Simulation summary

| formula | theory | remark | result |
|---|---|---|---|
| amorphous 75ZnO-20WO3-5MgO (mol%) | r2SCAN+rVV10 | a learned potential made the glass | material density 5.833 g/cm^3; Young's modulus of elasticity 66.2 GPa; average coordination number of the cations 4.42; mean bond length 1.952 Å; ΔE_form -1.83 eV/atom |
| amorphous Si10B20N30H40 (ρ = 2.261 g/cm³) | r2SCAN+rVV10 | a learned potential made the glass | Young's modulus of elasticity 146 GPa; mean bond length 1.600 Å; ΔE_form -0.552 eV/atom; pressure (−Tr(σ)/3) 9.2 GPa |
| amorphous 88.9SiO2-11.1K2O (mol%) | r2SCAN with HSE06's shift | a learned potential made the glass | calculated Tauc gap 6.61 eV; refractive index at 633 nm 1.478 |
| amorphous Sb28Te44Se28 | r2SCAN with HSE06's shift | a learned potential made the glass | refractive index at 1550 nm 4.662 |